Computed values

HSE06 run on SnAlTi4C2 (11-20) surface [P-6m2], 6.2 Å thick finished: density of states within about 0.2 eV of the Fermi level = 0.494 states/eV per atom
PBEsol run on ZrTa8Nb2 [C2/m], (001) surface, 7.1 Å film finished: density of states within about 0.2 eV of the Fermi level = 1.140 states/eV per atom
PBEsol run on Sn3In8 (100) surface [C2/m], 15.3 Å thick (remark: doubtful) finished: density of states within about 0.2 eV of the Fermi level = 0.431 states/eV per atom
r²SCAN run on In3FeSc3Ge2 (10-10) surface [P-62m], 18.3 Å thick finished: density of states within about 0.2 eV of the Fermi level = 0.459 states/eV per atom
PBEsol run on BaRh2Sb [R-3m], (10-10) surface, 6.5 Å film (remark: doubtful) finished: density of states within about 0.2 eV of the Fermi level = 1.004 states/eV per atom
LDA run on MoRbTeO6 (11-20) surface [P312], 8.0 Å thick finished: density of states within about 0.2 eV of the Fermi level = 0.237 states/eV per atom
PBEsol run on Co6Pd [R-3m], (11-20) surface, 3.8 Å film finished: density of states within about 0.2 eV of the Fermi level = 1.387 states/eV per atom, spin polarisation near the Fermi level = -76.02 %, largest spin moment on one atom = 1.983 μB
r²SCAN run on InPt2Y, film with its surfaces parallel to the (010) planes, ~9 Å thick, indexed on the ordered crystal's axes, outermost In replaced by Ga finished: density of states within about 0.2 eV of the Fermi level = 0.449 states/eV per atom
r²SCAN+D3(BJ)-ATM run on Sn2La4O (100) surface [I4/mmm], 7.2 Å thick finished: density of states within about 0.2 eV of the Fermi level = 1.142 states/eV per atom
HISS run on dicobalt germanide (Co2Ge), film with its surfaces parallel to the (100) planes, thickness ≈ 7 Å, Ni substituted for the outermost Co finished: density of states within about 0.2 eV of the Fermi level = 0.228 states/eV per atom, spin polarisation near the Fermi level = 41.07 %, largest spin moment on one atom = 1.858 μB
MS1 run on NiCo2 [I4/mmm] finished: density of states within about 0.2 eV of the Fermi level = 0.857 states/eV per atom, mean Fermi velocity = 3.551 10⁵ m/s, spin polarisation near the Fermi level = -67.71 %, largest spin moment on one atom = 1.821 μB
MS0 run on Sc2SbTe (11-20) surface [R3m], 4.0 Å thick finished: density of states within about 0.2 eV of the Fermi level = 0.904 states/eV per atom
HISS run on In3Rh2Sc3 (10-10) surface [P-62m], 12.8 Å thick (remark: doubtful) finished: density of states within about 0.2 eV of the Fermi level = 0.457 states/eV per atom
PBEsol run on SnGaMg4 (101) surface [P4/mmm], 11.4 Å thick (remark: doubtful) finished: density of states within about 0.2 eV of the Fermi level = 0.482 states/eV per atom
r²SCAN run on VMo4Ir5 [P4/mmm], (110) surface, 7.7 Å film finished: density of states within about 0.2 eV of the Fermi level = 0.985 states/eV per atom
HSE06 run on RhLa2 (11-20) surface [R-3m], 10.6 Å thick finished: density of states within about 0.2 eV of the Fermi level = 0.739 states/eV per atom
HSE06+D3(BJ) run on BiTeSe4 [P2/m], freestanding sheet, 2-layer stack finished: density of states within about 0.2 eV of the Fermi level = 0.353 states/eV per atom
v2-sregTM run on PtPdSb2 [P-3m1] finished: density of states within about 0.2 eV of the Fermi level = 0.502 states/eV per atom, mean Fermi velocity = 6.871 10⁵ m/s
PBEsol run on NiPt2Fe3 (100) surface [C2/m], 6.4 Å thick finished: density of states within about 0.2 eV of the Fermi level = 0.846 states/eV per atom, spin polarisation near the Fermi level = -56.66 %, largest spin moment on one atom = 2.890 μB
r²SCAN run on MoTi2Mg (110) surface [P4/mmm], 11.4 Å thick finished: density of states within about 0.2 eV of the Fermi level = 1.191 states/eV per atom
HSE06 run on Cu2Pt2Co (11-20) surface [R3m], 4.0 Å thick finished: density of states within about 0.2 eV of the Fermi level = 0.269 states/eV per atom, spin polarisation near the Fermi level = -20.37 %, largest spin moment on one atom = 2.307 μB
HSE06 run on Ta3Mo [I4/mmm] finished: density of states within about 0.2 eV of the Fermi level = 0.845 states/eV per atom
LDA run on Mo2WV2 (0001) surface [R-3m], 17.7 Å thick finished: density of states within about 0.2 eV of the Fermi level = 0.773 states/eV per atom
PBEsol run on Co2ErGe2 (100) surface [I4/mmm], 7.8 Å thick (remark: doubtful) finished: density of states within about 0.2 eV of the Fermi level = 1.963 states/eV per atom
PBEsol run on Hf3Si2 [P4/mbm] finished: density of states within about 0.2 eV of the Fermi level = 0.708 states/eV per atom
GAM run on HfNi3Ge2 [P63/mmc], (10-10) surface, 10.5 Å film finished: density of states within about 0.2 eV of the Fermi level = 0.596 states/eV per atom
HSE06 run on Al3Mn4Ta (110) surface [P4/mmm], 4.2 Å thick (remark: doubtful) finished: density of states within about 0.2 eV of the Fermi level = 0.368 states/eV per atom, spin polarisation near the Fermi level = -44.71 %
r²SCAN run on RhV (001) surface [P2/m], 19.5 Å thick finished: density of states within about 0.2 eV of the Fermi level = 0.860 states/eV per atom
PBEsol run on Ge3C, film with its surfaces parallel to the (11-20) planes, film thickness ~7 Å, {110}-oriented with respect to the parent cubic axes, Si in place of the outermost Ge finished: density of states within about 0.2 eV of the Fermi level = 0.431 states/eV per atom
HISS run on Al3CoRu2 (101) surface [P4/mmm], 8.4 Å thick (remark: doubtful: the cells may be in different spin or electronic states, so their differences needn't come from the stated change) finished: density of states within about 0.2 eV of the Fermi level = 0.194 states/eV per atom
PBEsol run on SnCu2Zr (10-10) surface [P6_3/mmc], 7.4 Å thick finished: density of states within about 0.2 eV of the Fermi level = 0.471 states/eV per atom
r²SCAN+D3(BJ) run on Ta2Ge (101) surface [I4/mcm], 8.0 Å thick finished: density of states within about 0.2 eV of the Fermi level = 0.689 states/eV per atom